interstitial O2 in low-density a-InGaZnO4 (5.53 g/cm³), adjacent to a void, where the charge 0 state is a triplet O2 molecule with one O bound to Zn (2.38 Å) and one bound to no metal / DD-PBE0 (remark: a learned potential made the glass; not checked against measurements, and a related check on crystals missed; one site in one model) / transition level below conduction band (0/-2) 0.83 eV / transition level below conduction band (0/-1) 1.03 eV / transition level below conduction band (-1/-2) 0.62 eV
F on O's site in amorphous In-Ga-Zn oxide (In:Ga:Zn = 1:1:2), at an O site originally bonded to Zn at 1.97 Å, In at 2.12 Å, In at 2.17 Å, In at 2.30 Å / DD-PBE0 (remark: a learned potential made the glass; not checked against measurements; one site in one model; includes a lasting rearrangement of the glass) / transition level below conduction band (+1/-1) 0.27 eV
nitrogen substituting for oxygen in amorphous indium gallium oxide with In:Ga = 1:1, average over sites / HISS (remark: a learned potential made the glass; not checked against measurements, and a related check on crystals missed) / transition level below conduction band (+1/-1) 1.12 eV / transition level above valence band (+1/-1) 2.51 eV
a-Ga-Zn-O (Ga:Zn = 1:5) containing an O_i defect, where at net charge 0 the defect is a peroxide dumbbell, its two O ends bound to Zn at 2.03/2.04/2.06 Å and 1.93/2.10 Å respectively / HSE06 (remark: a learned potential made the glass; not checked against measurements, and a related check on crystals missed; the RPA puts such levels lower in energy; one site in one model) / transition level below conduction band (0/-2) 0.93 eV